r2SCAN gives a Co dopant on a Ti site in tetragonal BaTiO3 (P4mm) (remark: the perfect host is probably unstable at 0 K) a distance from the Co atom to its nearest neighbour, O (charge -2) of 2.05 Å, a displacement of the Co atom from the lattice site (charge -2) of 0.12 Å, a distance from the Co atom to its nearest neighbour, O (charge -3) of 2.08 Å and a displacement of the Co atom from the lattice site (charge -3) of 0.12 Å. ωB97X-D3(BJ) gives gaseous Co(MeCp)⁺ (quartet, cation of: (methylcyclopentadienyl)cobalt) a Hirshfeld charge on the Co atom of 0.66 e, a Hirshfeld charge on the methylcyclopentadienyl ligand of 0.34 e, a Hirshfeld spin population on the Co atom of 2.51 and a Hirshfeld spin population on the methylcyclopentadienyl ligand of 0.49. rev-vdW-DF2 predicts that W in place of one Si atom 1.4 Å below the Si-terminated NiSi2(111) surface has a height of W above the clean surface's top atoms of -1.43 Å, a displacement of W from the lattice site of 0.02 Å, a distance from W to the nearest Ni of 2.40 Å, a distance from W to the nearest Si of 2.62 Å, a Bader charge of W of 0.59 e and a largest displacement of a host atom of 0.16 Å. rev-vdW-DF2 gives a vacancy of S beside a vacancy of S across the layer in free-standing monolayer GeS (puckered) (remark: depends on the cell's size; not checked against measurements) a binding energy (positive if they attract) (between neutral defects) of 0.47 eV. HSE06 ΔSCF on r2SCAN+rVV10 geometries predicts that an I atom (in I3Ti; bonded to Ti) of reacted TiI4 (split into I3Ti (on Si) and I (on Si)) on bare Si(100), with buckled dimers (p(2×2)) (coverage 0.85 per nm²) (remark: its lab check passed, but had no case like this; other products may be lower; less sure, as electrons probably drifted into a level that the hole pulls down) has a core-level I 3d5/2 binding energy (from the vacuum level of the adsorbate-free surface, calibrated to one measured line) of 624.63 eV. RPA@PBEsol//r2SCAN+rVV10 predicts that atomic O on the bare (-111) surface of monoclinic ZrO2 (0.75/nm² coverage) (remark: not checked against measurements) has an adsorption energy (negative if bound) of -2.38 eV. r2SCAN-D4//PBE0-D3(BJ) predicts that the gas-phase reaction AlMe2Cl + HF → AlMe2F + HCl has a reaction enthalpy at 298 K of -23.4 kJ/mol. r2SCAN gives an O atom (bonded to 2 In and 1 Ga at 1.94 to 2.20 Å) in amorphous In-Ga-Zn-O (In:Ga:Zn = 2:2:1) (quenched sample no. 8, free of defects) (remark: such values missed their lab check; a learned potential made the glass) a quadrupole coupling C_Q of ¹⁷O of 4.53 MHz and a field-gradient asymmetry η of 0.87. PBEsol ΔSCF on HSE06 geometries gives an Al atom (bonded to 4 O at 1.75 to 1.79 Å; 7.2 Å into the amorphous Al2O3 from the interface) in a stack of Al2O3 on Si(001) (remark: atoms' shifts narrowly missed their lab check; one small model of the interface; the frozen core made Al's shifts 12% off in test molecules) a core-level Al 2p binding-energy shift (relative to the mean line inside the amorphous Al2O3) of -0.09 eV, an initial-state part of the Al 2p shift (relative to the mean line inside the amorphous Al2O3) of -0.08 eV and a final-state (screening) part of the Al 2p shift (relative to the mean line inside the amorphous Al2O3) of -0.01 eV. r2SCAN predicts that the Cu interstitial in m-HfO2 (charge -1, atom: Cu with 4 O at 1.95 to 2.38 Å and 5 Hf at 2.54 to 2.81 Å, part of the defect) has a Bader charge of Cu (ground state) of -0.03 e. harmonic transition-state theory on RPBE//rev-vdW-DF2 predicts that the reaction MoO2Cl2* + SiCl3* → MoO2Cl* + SiCl4* on Si-terminated tetragonal MoSi2(112) (remark: further bonds break past the saddle) has a log10 of the forward rate constant in s⁻¹ (200 °C, per site at unit coverages) of -9.8, a log10 of the forward rate constant in s⁻¹ (300 °C, per site at unit coverages) of -6.0 and a log10 of the forward rate constant in s⁻¹ (400 °C, per site at unit coverages) of -3.3. scalar-relativistic MP2 predicts that an isolated neutral Sc–Co atom pair (most stable electronic state found, E = 0 for the dissociated atoms) (remark: not checked against measurements; far from CCSD(T), as second order isn't enough) has an interaction energy (1.1 Å apart) of 25.49 eV, an interaction energy (1.2 Å apart) of 10.28 eV, an interaction energy (1.3 Å apart) of 1.036 eV, an interaction energy (1.4 Å apart) of -4.341 eV, an interaction energy (1.5 Å apart) of -7.179 eV and an interaction energy (1.6 Å apart) of -8.181 eV.